## LiHfS2 (R-3m)
r²SCAN+rVV10 results
energy width ΔE of the transparent range above the lowest plasmon resonance: 0.88 eV
width of the photon-energy range with indefinite permittivity: 1.20 eV
metric chroma (C*): 35
color coordinate L*: 42
a* value: 32
b*: -15

## MgRh2Sn (Fm-3m)
r²SCAN results
electrical resistivity due to phonon scattering at 300 K in the direction of highest conductivity, calculated with r²SCAN: 7.19 μΩ·cm
ratio of the largest to the smallest principal resistivity calculated with r2SCAN: 1
r2SCAN electron-phonon resistivity at 77 K in the Ziman approximation: 1.13 μΩ·cm
temperature coefficient of resistivity (TCR) due to electron-phonon scattering at 300 K, calculated with r2SCAN: 0.36 % per K
electron transport lifetime τ_tr at 300 K (Drude model, r2SCAN): 30.9 fs
plasma energy ħω_p (r2SCAN): 4.70 eV

## CsNaCuI3 (Cmcm)
r²SCAN+rVV10 results
average volume per atom: 35.9 A^3/atom

## ordered Hg0.5Zn0.5S (Pmc21)
HSE06 results
calculated min. direct gap: 1.64 eV

## CsPdTlAs2 (Imma)
r²SCAN results
magnetic moment per atom: 0.00 Bohr magnetons per atom

## SbPSO7 (P1)
r²SCAN+rVV10 results
ΔH_f: -1.73 eV/atom

## NaTlO (Pnma)
r²SCAN+rVV10 results
modulus of rigidity (G): 10.5 GPa
modulus of elasticity in tension: 28.7 GPa

## Rb3Sb2Br9 (P-3m1)
r²SCAN+rVV10 results
D_calc: 4.07 g/cm3
energy relative to competing phases: 14 meV atom⁻¹
cohesive energy: 2.80 eV/atom

## YThS4Br (Pmm2)
rev-vdW-DF2 results
ΔH_f: -1.79 eV/atom

## SrTeBr (P4/nmm)
r²SCAN+rVV10 results
magnetic moment per atom: 0.00 Bohr magnetons per atom

## Ra4PtSe3 (Pm-3m)
r²SCAN+rVV10 results
average volume per atom: 38.1 A^3/atom

## Mo9Al2Si (P42/mmc)
r²SCAN results
average volume per atom: 14.9 A^3/atom

## LuSeF (Pmmn)
r²SCAN+D4 results
ε(0): 10.4

## stannite Cu2ZnGeS4
HSE06 results
calculated min. direct gap: 1.63 eV
lab value: band gap = 2.25 eV (stannite, 300 K, direct)

## LiNbO3-type MgTiO3
DD-r²SCANH results
smallest vertical gap relative to the band gap E_g, both from DD-r2SCANH: 0.20 eV

## Li5NCl2 (R-3m)
r²SCAN results
D_calc: 1.82 g/cm3
energy relative to competing phases: 0 meV atom⁻¹